compound  space group  system  method  remark  result
loss of one F atom from adsorbed SiF$_3$N(CH$_3$)$_2$ to the surface, forming SiF$_2$N(CH$_3$)$_2$* and F*, on Si-terminated TaSi$_2$(10-12)  -  -  harmonic transition-state theory on r2SCAN+rVV10//rev-vdW-DF2  the same calculation in rev-vdW-DF2 missed its lab check on barriers; DFT didn't follow the whole path  log10 of the forward rate constant in s⁻¹ (200 °C) 5.7; log10 of the forward rate constant in s⁻¹ (300 °C) 6.7; log10 of the forward rate constant in s⁻¹ (400 °C) 7.4; log10 of the backward rate constant in s⁻¹ (300 °C, per site at unit coverages) 0.7; log10 of the reaction probability per collision from the gas (300 °C) -5.6
Ta$_2$O$_5$ glass  -  reaction Ta-O + HF → Ta-F + H-O of one molecule with one Ta-O bond, single typical site: bond length 1.9 Å, Ta under attack with 6 O neighbors, departing O with 3 Ta neighbors and angles to the bond of 125° and 140°  r2SCAN+rVV10  a learned potential made the glass; the molecule splits at another bond first; the attacked bond doesn't fully break  zero-point correction to the reaction energy (from the free gas and the empty glass) 0.13 eV
O vacancy near the SiO$_2$/Si$_3$N$_4$ interface  -  4.1 Å from interface 2 in a-SiO$_2$, coordinated by 2 Si  hybrid DFT (HSE06)  one site in one model  net spin moment (charge state 0) 0.00 μB; shortest distance across the vacancy, Si-Si (charge state 0) 2.74 Å
HfCp2Cl2 adsorbed on Mo(110), with half a layer of O in threefold hollows (2×1)  -  coverage 0.89 per nm², intact  vdW-DF2  not checked against measurements  adsorption energy (negative if bound) -1.12 eV
GaN(10-10), with one F on each top Ga and one H on each top N  -  etch step *GaF + *N + HF(g) + H2O(g) → *GaF-F + *N-H + H2O(g) (HF splitting its H-F bond over GaF and N, with H2O as the proton's relay), A = 0.99 nm² per surface cell  r2SCAN+rVV10  not checked against measurements  activation barrier (from the adsorbed state) 2.21 eV; transition-state energy (relative to the separated reactants) 0.86 eV; reverse barrier (from the adsorbed products) 0.13 eV
gaseous Rh(C5Me5)(C2H4)  -  name: (ethylene)(pentamethylcyclopentadienyl)rhodium  binary-encounter-Bethe (BEB) theory on Hartree-Fock orbitals with an ωB97M-V threshold  not checked against measurements; Hartree-Fock's electronic state may differ from DFT's  peak total electron-impact ionization cross section 35.0 Å²; electron energy at the peak of the ionization cross section 74 eV
ZrSi2  Cmcm  stoichiometric crystal  RPBE + transition-state theory with r2SCAN vibrations  the same calculation in r2SCAN missed its lab check on diffusion in compounds; a lower path may exist  Arrhenius activation energy at 300 °C of the net-transport (not tracer) diffusivity of Zr (along b) 6.28 eV; log10 of the net-transport (not tracer) diffusivity of Zr in cm²/s at 100 °C (along b) -83.4; log10 of the net-transport (not tracer) diffusivity of Zr in cm²/s at 300 °C (along b) -53.7; log10 of the net-transport (not tracer) diffusivity of Zr in cm²/s at 400 °C (along b) -45.5
solution-phase reaction CH$_3$C(O)OOH + SiH(GeH$_3$)(SiH$_3$)$_2$ → CH$_3$COOH + Si(OH)(GeH$_3$)(SiH$_3$)$_2$ (solvent: water)  -  undissociated solutes at 1 mol L⁻¹ in pure water, no explicit solvent molecules  ωB97M-V/SMD//B3LYP-D4  checked against only a few measurements  Gibbs energy of reaction at 25 °C -396.4 kJ/mol; electronic energy of reaction -404.1 kJ/mol